ordered AuCd$_{0.5}$Zn$_{0.5}$ [P4/mmm] (started as P4/mmm) was studied in GGA-PBEsol, where its density of states N(E) averaged over approximately E$_F$ ± 0.2 eV equals 0.233 states/eV per atom and its mean magnitude of the group velocity on the Fermi surface equals 13.10 10⁵ m/s.
Within HSE, SrAg3 [R-3m] is found to have a density of states N(E) averaged over approximately E$_F$ ± 0.2 eV of 0.316 states/eV per atom and a mean magnitude of the group velocity on the Fermi surface of 9.491 10⁵ m/s.
TiNi$_3$Si$_2$ [P$\bar{6}$m2] was studied in GGA-PBEsol, where its density of states N(E) averaged over approximately E$_F$ ± 0.2 eV equals 0.771 states/eV per atom, its spin polarization near the Fermi level equals 4.80 % and its largest local magnetic moment (spin contribution) equals 0.164 Bohr magnetons.
Fe$_2$Pt$_7$ [P$\bar{3}$1m] (+0.5% uniaxial strain along [0001]) was studied in WC, where its density of states N(E) averaged over approximately E$_F$ ± 0.2 eV equals 0.896 states/eV per atom, its spin polarization near the Fermi level equals -22.86 % and its largest local magnetic moment (spin contribution) equals 3.186 Bohr magnetons.
C54 titanium digermanide [Fddd] was studied in LDA, where its density of states N(E) averaged over approximately E$_F$ ± 0.2 eV equals 0.368 states/eV per atom.
FeCo3Pt [P21/m] (+1.5% biaxial strain in the (001) plane, other dimensions held) was studied in r²SCAN, where its density of states N(E) averaged over approximately E$_F$ ± 0.2 eV equals 0.734 states/eV per atom, its spin polarization near the Fermi level equals -58.27 % and its largest local magnetic moment (spin contribution) equals 3.028 Bohr magnetons.
ordered Ta$_{0.5}$Nb$_{0.5}$N [P$\bar{3}$m1] was studied in HSE, where its density of states N(E) averaged over approximately E$_F$ ± 0.2 eV equals 0.186 states/eV per atom and its mean magnitude of the group velocity on the Fermi surface equals 5.919 10⁵ m/s.
AlW4Mo5 [P4/mmm] was studied in HSE, where its density of states N(E) averaged over approximately E$_F$ ± 0.2 eV equals 0.474 states/eV per atom.
Within GGA-PBEsol, Tl$_2$CuNiCl$_6$ [P$\bar{3}$m1] is found to have a density of states N(E) averaged over approximately E$_F$ ± 0.2 eV of 0.416 states/eV per atom, a spin polarization near the Fermi level of 84.39 % and a largest local magnetic moment (spin contribution) of 1.188 Bohr magnetons.
Within OFR2, Cr2Os [Fd-3m] is found to have a density of states N(E) averaged over approximately E$_F$ ± 0.2 eV of 0.756 states/eV per atom.
Ti$_6$Al$_2$C [Fm$\bar{3}$m] was studied in GGA-PBEsol, where its density of states N(E) averaged over approximately E$_F$ ± 0.2 eV equals 1.256 states/eV per atom, its spin polarization near the Fermi level equals -29.94 % and its largest local magnetic moment (spin contribution) equals 0.172 Bohr magnetons.
Within LDA, tetragonal Fe2USi2 [I4/mmm] (biaxially strained by +1.5% in the (001) plane) is found to have a density of states N(E) averaged over approximately E$_F$ ± 0.2 eV of 0.865 states/eV per atom, a largest local magnetic moment (spin contribution) of 0.000 Bohr magnetons, an elastic strain energy of 7.991 meV/atom and an average in-plane normal stress (+ tensile, − compressive) of 6.180 GPa.
Cu$_2$Ga$_2$Sn [P$\bar{3}$m1] (on the lattice of Rh2Ga2Sn) was studied in HSE12, where its density of states N(E) averaged over approximately E$_F$ ± 0.2 eV equals 0.247 states/eV per atom.
Within AM05, WMg$_6$ [Fm$\bar{3}$m] is found to have a density of states N(E) averaged over approximately E$_F$ ± 0.2 eV of 1.071 states/eV per atom.
Pt5Zn3 [Cmmm] was studied in r²SCAN, where its density of states N(E) averaged over approximately E$_F$ ± 0.2 eV equals 0.511 states/eV per atom.
BaCrSe3 [Pm-3m] was studied in r2SCAN-L (remark: not the ground state), where its density of states N(E) averaged over approximately E$_F$ ± 0.2 eV equals 0.787 states/eV per atom, its spin polarization near the Fermi level equals 43.47 % and its largest local magnetic moment (spin contribution) equals 2.855 Bohr magnetons.
Within r²SCAN, Ru$_2$Co$_2$Ni$_3$ [Cmmm] (on the lattice of Fe2Co2Ni3) is found to have a density of states N(E) averaged over approximately E$_F$ ± 0.2 eV of 1.090 states/eV per atom, a spin polarization near the Fermi level of -28.57 % and a largest local magnetic moment (spin contribution) of 2.015 Bohr magnetons.
Within GGA-PBEsol, MgZrZn [P4/nmm] (+3% shear strain between [100] and [001]) is found to have a density of states N(E) averaged over approximately E$_F$ ± 0.2 eV of 0.554 states/eV per atom, an elastic strain energy of 3.136 meV/atom and a shear stress of 1.725 GPa.
Within GGA-PBEsol, Ti$_3$MoAl$_2$ [Cmmm] is found to have a density of states N(E) averaged over approximately E$_F$ ± 0.2 eV of 0.442 states/eV per atom, a G$_{Hill}$ of 61.08 GPa, a Young's modulus (Voigt–Reuss–Hill average) of 160.1 GPa, a Poisson's ratio from the Hill-averaged bulk and shear moduli of 0.311, an isotropic aggregate V$_P$ of 6.546 km s⁻¹ and a polycrystalline transverse sound velocity of 3.429 km s⁻¹.
Within r2SCAN+D4, LaAuCu$_2$ [Cmcm] is found to have a density of states N(E) averaged over approximately E$_F$ ± 0.2 eV of 0.509 states/eV per atom.
Ag$_2$CuSn [P4/mmm] was studied in OFR2, where its density of states N(E) averaged over approximately E$_F$ ± 0.2 eV equals 0.295 states/eV per atom and its mean magnitude of the group velocity on the Fermi surface equals 11.14 10⁵ m/s.
dinickel germanide (Ni$_2$Ge) [P4/nmm] (+1% biaxial strain in the (001) plane) was studied in MS0 (remark: doubtful: the average over energy may be far from the value at the Fermi level itself, and can even change the other way), where its density of states N(E) averaged over approximately E$_F$ ± 0.2 eV equals 0.278 states/eV per atom.
RuPd$_3$Ir$_2$Si$_3$ [Amm2] was studied in r²SCAN, where its density of states N(E) averaged over approximately E$_F$ ± 0.2 eV equals 0.511 states/eV per atom, its G$_{Hill}$ equals 66.80 GPa, its Young's modulus (Voigt–Reuss–Hill average) equals 182.2 GPa, its Poisson's ratio from the Hill-averaged bulk and shear moduli equals 0.363, its isotropic aggregate V$_P$ equals 5.170 km s⁻¹ and its polycrystalline transverse sound velocity equals 2.395 km s⁻¹.
trinickel carbide (Ni$_3$C) [P6$_3$22] was studied in LDA, where its density of states N(E) averaged over approximately E$_F$ ± 0.2 eV equals 0.625 states/eV per atom.
PdAu [R$\bar{3}$m] (+3% biaxial strain in the (11-20) plane, other dimensions held) was studied in GGA-PBEsol, where its density of states N(E) averaged over approximately E$_F$ ± 0.2 eV equals 0.714 states/eV per atom, its mean magnitude of the group velocity on the Fermi surface equals 4.822 10⁵ m/s, its elastic strain energy equals 33.79 meV/atom and its average in-plane normal stress (+ tensile, − compressive) equals 10.48 GPa.
Ti$_2$Ru$_7$ [Fmmm] (+1.5% uniaxial strain along [001]) was studied in HSE, where its density of states N(E) averaged over approximately E$_F$ ± 0.2 eV equals 0.840 states/eV per atom, its elastic strain energy equals 2.141 meV/atom and its uniaxial stress (tension positive) equals 3.250 GPa.
Within r²SCAN, palladium monosilicide (PdSi) [Pm$\bar{3}$m] is found to have a density of states N(E) averaged over approximately E$_F$ ± 0.2 eV of 0.312 states/eV per atom, a mean magnitude of the group velocity on the Fermi surface of 9.918 10⁵ m/s and an energy relative to the Pnma phase of 332.6 meV/atom.
Within MS2, CrMo2Si2C5 [P3m1] is found to have a density of states N(E) averaged over approximately E$_F$ ± 0.2 eV of 0.313 states/eV per atom.
Within LDA, GeSi$_2$C$_2$ [R3m] is found to have a density of states N(E) averaged over approximately E$_F$ ± 0.2 eV of 0.121 states/eV per atom.
MnFe$_3$P$_4$ [Pmm2] was studied in r²SCAN, where its density of states N(E) averaged over approximately E$_F$ ± 0.2 eV equals 0.688 states/eV per atom.
Au$_2$GaSb$_2$ [Cmc2$_1$] was studied in GGA-PBEsol, where its density of states N(E) averaged over approximately E$_F$ ± 0.2 eV equals 0.413 states/eV per atom, its G$_{Hill}$ equals 19.05 GPa, its Young's modulus (Voigt–Reuss–Hill average) equals 51.99 GPa, its Poisson's ratio from the Hill-averaged bulk and shear moduli equals 0.365, its isotropic aggregate V$_P$ equals 2.985 km s⁻¹ and its polycrystalline transverse sound velocity equals 1.377 km s⁻¹.
Within r²SCAN, zinc monoselenide (ZnSe) [P6$_3$/mmc] is found to have a density of states N(E) averaged over approximately E$_F$ ± 0.2 eV of 0.078 states/eV per atom.